[TM] Sn5Se4 (P21/c), (010) surface, 11.4 Å film (remark: doubtful: it includes the strain energy of another functional's geometry): surface energy γ = 0.40 J/m2
[DFT (PBEsol)] YHfPt4Ga2 (11-20) (P-6m2), 6.4 Å film: surface energy γ = 1.70 J/m2
[HSE06 hybrid DFT] Mg2Y2Cu (100) (Ibam), 12.7 Å film (remark: doubtful: it includes the strain energy of another functional's geometry): surface energy γ = 1.17 J/m2
[r2SCAN meta-GGA] Cu2HgGeS2Te2 (Fmm2), (110) surface, 11.6 Å film: surface energy γ = 0.34 J/m2